First-principles data

r²SCAN+rVV10 predicts that a free-standing (110) slab of polar orthorhombic (Pca21) HfO₂ with 8 cation layers (polar axis c, with 1 × (O replaced by 2 F) on each face per 36 Å² cell) (remark: not checked against measurements; the k-mesh can miss a band edge) has an electron affinity E_vac − E_C (bulk E_C, avg. of both faces) of 3.39 eV. harmonic transition-state theory on optB88-vdW//rev-vdW-DF2 gives breakdown of CCO already adsorbed on molybdenum (110) into CO* and adsorbed C (remark: the same calculation in rev-vdW-DF2 missed its lab check on barriers) a decadic logarithm of the forward rate coefficient in s⁻¹ at 200 °C of 5.4, a decadic logarithm of the forward rate coefficient in s⁻¹ at 300 °C of 6.9, a decadic logarithm of the forward rate coefficient in s⁻¹ at 400 °C of 7.9 and a lg(k_rev/s⁻¹) at 300 °C, site-normalised, unit coverages of 3.4. r²SCAN-D4//ωB97X-D3(BJ) predicts that gaseous ZrI (name: zirconium monoiodide) (remark: not checked against measurements; probably a little low, as the bonds to iodine come out too short) has an anion vertical electron detachment energy (VEDE) of 1.00 eV. ωB97M-V//ωB97X-D3(BJ) predicts that the gas-phase oxidative addition Rh(hfac)(CO)2 + SiH4 → RhH(SiH3)(hfac)(CO)2 (hfac: hexafluoroacetylacetonate) has an Eckart tunneling correction factor for the highest transition state at 100 °C of 1, an Eckart tunneling correction factor for the highest transition state at 200 °C of 1, an Eckart tunneling correction factor for the highest transition state at 300 °C of 1 and an Eckart tunneling correction factor for the highest transition state at 400 °C of 1. ωB97X-D3(BJ) predicts that the transition state of the gas-phase silylation Co(acac)2 + SiH4 → Co(SiH3)(acac) + Hacac (quartet path; Hacac: acetylacetone (enol), acac: acetylacetonate) has a magnitude of the imaginary wavenumber of 1214 cm⁻¹, an additional inter-reactant Co–H bond distance of 1.85 Å, a Co–H Mayer BO (additional inter-reactant bond) of 0.19, a Hirshfeld group charge Q of the atoms originating from the first reactant of 0.06 e and an excess of spin-up over spin-down electrons on the first reactant's atoms of 2.91. HSE06+rVV10 on r²SCAN+rVV10 geometries predicts that one Ru atom on free-standing graphene with a divacancy whose 4 rim atoms each carry one H (remark: not checked against measurements; leaving the opening costs more; a lower state that displaces an atom of the sheet isn't counted) has a through-sheet diffusion barrier from the deepest site of 1.20 eV. PBEsol on HSE06 geometries gives a Si dangling bond (backed by three Si, a centre of the Pb family) (charge +1; 2.6 Å into the Si from the interface; nearest its centre are Si at 0.0 Å, Si at 2.2 Å and Si at 2.3 Å) in a stack of atomistic model 2 of SiO₂ on the (110) surface of silicon (remark: atoms' shifts narrowly missed their lab check; one small model of the interface) a defect-induced O 1s core-level binding-energy shift without final-state effects, for an individual atom 4.0 Å from the defect centre of 0.28 eV. r2SCAN predicts that the Al_Si–O_Ni pair with O off-center in NiSi (nickel monosilicide) in Pnma, #62 (MnP type structure, 96-site supercell, 4.46 Å apart, on lattice sites 3.75 Å apart, sharing no host neighbours, O beside 3 Si) has a change in relaxation volume upon pair formation of -0.2 Å3, a maximum host-atom displacement of 0.31 Å, a QTAIM atomic charge q(Al) of 1.93 e, a closest Al-Ni contact of 2.39 Å, a displacement of Al from the ideal lattice site of 0.10 Å and a QTAIM atomic charge q(O) of -1.73 e. r2SCAN predicts that Ge-doped polar orthorhombic ZrO₂ (Pca2₁) with Ge on 6.25% of cation sites ((001) film at 0% biaxial strain, one quasi-random Zr30Ge2O64 cell, single domain, axis 1 the long one and 3 along the polarization as counted from fluorite) (remark: not checked against measurements) has a piezoelectric stress coefficient e33 of -1.74 C m⁻², a piezoelectric stress coefficient e31 of -2.49 C m⁻², a piezoelectric stress coefficient e32 of -2.08 C m⁻², a piezoelectric stress coefficient e15 of -0.44 C m⁻² and a piezoelectric stress coefficient e24 of 0.96 C m⁻². HSE06 on r²SCAN+rVV10 geometries predicts that HfO₂ in the antipolar Pbca structure, dual-substituted on the cation sublattice with 3.12% In and 3.12% Nb (stress-free, one quasi-random Hf30InNbO64 cell) (remark: not checked against measurements) has a ΔE vs. Pca2_1 of -12.8 meV per formula unit. RPBE//rev-vdW-DF2 predicts that cyclo[C(C)CHCHCHCH]_ad + O_ad → cyclo[C(C)CCHCHCH]_ad + OH_ad on the (211) surface of Rh (remark: not checked against measurements) has a ΔE_rxn (species adsorbed separately) of 0.44 eV. HSE06-D3(BJ)//r²SCAN+rVV10 predicts that the reaction Sn* + Hacac(g) → Sn(acac)* + H* (on O) at a top Sn atom (originally bonded to 5 O) on clean rutile SnO₂(110) surface (1.29 nm² cell) (remark: not checked against measurements; sensitive to the slab's thickness) has a ligand-uptake reaction energy of -3.16 eV. rev-vdW-DF2 gives the reaction NH* → H* + N* on Si/Ti-terminated C54-TiSi2(131) (axes a < b < c) (remark: not checked against measurements) a ΔE_rxn (species adsorbed separately) of 0.24 eV. ωB97X-D3(BJ) predicts that gaseous MgCp(NHMe)⁺ (doublet, cation of: (cyclopentadienyl)(methylamido)magnesium) has a Hirshfeld charge on Mg of 0.68 e, a total Hirshfeld charge of the cyclopentadienyl group of -0.05 e, a Hirshfeld charge on the methylamido ligand of 0.37 e, a net Hirshfeld spin population at the Mg site of 0.03, a Hirshfeld spin population of the cyclopentadienyl (Cp) group of 0.01 and a Hirshfeld spin population on the methylamido ligand of 0.96. TASK on r²SCAN geometries gives P-site-doped InP (F-43m) with 3.1×10²⁰ O atoms per cm³ (1.56% of that sublattice) (periodic array of neutral dopants, at the undoped r2SCAN+rVV10 lattice, no spin-orbit coupling) (remark: not checked against measurements; its carriers are neither clearly free nor bound) a total moment μ_tot per dopant of 0.93 Bohr magnetons, a local spin moment m_O of -0.04 Bohr magnetons and a spin magnetic moment on the atoms coordinating O of 0.12 Bohr magnetons. PBEsol gives 4-atom In nucleus on a W(110) substrate (unreacted with the surface) (remark: the same calculation in r2SCAN+rVV10 missed its lab check) an energy of the heaped or upright form less the flat-lying form of 1.07 eV. LDA predicts that rutile TiO2 with 2 Al for Ti and 1 O vacancy in 16 formula units (lowest arrangement found, (001) film at -2% biaxial strain, space group Fmm2, the ideal rutile cell's axes a ≤ b) (remark: not checked against measurements; the rutile cell can't hold a distortion that may lower it) has a unit cell parameter a of 4.446 Å, a lattice parameter b of 4.446 Å, a unit-cell dimension c of 2.954 Å, a V_f.u. of 29.18 Å3 and a largest cell-angle deviation Δθ_max from 90° of 1.1 deg. r²SCAN molecular dynamics gives one impact of a neutral 35 eV Ar atom on a-SiO₂ surface at a free OH coverage of 1.4 per nm² (incident along the normal, aimed at a point 0.1 Å from the highest Si atom, on a line that passes 1.28 Å from O at the top and 1.96 Å from H 0.1 Å above the top, slab at 0 K) (remark: one trajectory, not a mean; a learned potential made the glass) a total kinetic energy of the atoms remaining at the end of the 211 fs trajectory of 9.91 eV, a ΔE_pot(t_end = 211 fs) of 18.23 eV and a cumulative energy removed by heat-bath damping at the end of the run (t = 211 fs) of 3.45 eV. RPBE predicts that substitutional Ru on the Si site in MoSi₂ (molybdenum disilicide) in I4/mmm, #139 (remark: not checked against measurements) has a formation energy relative to the most stable Ru site in the extreme Mo-rich limit, where a native defect has zero formation energy of 0.00 eV, a formation energy relative to the most stable Ru site in the extreme Si-rich limit, where a native defect has zero formation energy of 7.35 eV and a formation energy above that of the most favorable Ru site, for chemical potentials at the middle of their allowed range of 3.33 eV. r²SCAN ΔSCF on HSE06 geometries predicts that an N atom (bonded to 1 H at 1.01 Å and 2 Si at 1.71 to 1.75 Å; 5.1 Å from the defect's centre; 2.9 Å into the amorphous Si3N4 from the interface) at an N vacancy (charge 0; spin moment 1 μB; 5.8 Å into the amorphous Si3N4 from the interface) in a stack of SiO₂ over Si₃N₄ (remark: atoms' shifts narrowly missed their lab check; one small model of the interface; the mean of any spin-split line; atoms move off their sites) has a N 1s core-level shift relative to the same atom in the defect-free structure of 0.12 eV. RPBE gives H in an interstitial position in CoSi (cobalt monosilicide) in P2₁3, #198 (remark: not checked against measurements) a formation energy relative to the most stable H site in the extreme Co-rich limit, where a native defect has zero formation energy of 0.40 eV, a formation energy relative to the most stable H site in the extreme Si-rich limit, where a native defect has zero formation energy of 0.28 eV and a formation energy above that of the most favorable H site, for chemical potentials at the middle of their allowed range of 0.00 eV. ωB97M-V/SMD//B3LYP-D4 gives the fifth transition state in the aqueous cleavage of the Ge-Si bond of Ge(SiH3)F2-SiH3 (a cluster model of SiGe) by HF2⁻ (3 further explicit waters, etchant at 1 mol/L, associative path; at this point: 2 H transfers) an IAO net charge q(Ge) of the central atom of 1.47 e and a charge of the departing Si atom in the intrinsic atomic orbital basis of -0.24 e. ωB97X-D3(BJ) predicts that the activated complex of the gas-phase reaction between SiCl₃(CH₂CH₂CH₃) and SiH(OSiH₃)₃ yielding Si(OSiH₃)₃(SiCl₂(CH₂CH₂CH₃)) and HCl (singlet path; second reactant: a molecular model of a hydride; surface modeled: silica) has a length of the breaking Si–Cl bond of 2.82 Å, a Mayer bond order of the scissile silicon–chlorine bond of 0.31, a length of the breaking H–Si bond of 1.75 Å, a Mayer bond order of the scissile hydrogen–silicon bond of 0.29, a forming-bond distance r(Si–Si) of 2.64 Å and a Mayer bond order of the forming Si-Si bond of 0.49. HSE06 on r²SCAN geometries predicts that a Ga atom (bonded to 4 O; 3.74 Å from the defect) at an O vacancy holding two H (charge 0; as two H on metals; the missing O was bonded to 2 Ga and 1 Zn; nearest metals Ga at 1.9 Å, Zn at 2.1 Å, Ga at 2.2 Å, In at 3.4 Å and Ga at 3.7 Å) in low-density amorphous InGaZnO₄ (5.24 g/cm³) (remark: such values missed their lab check; a learned potential made the glass; the sign means little, as η is near 1) has a C_Q(⁷¹Ga) of 16.0 MHz.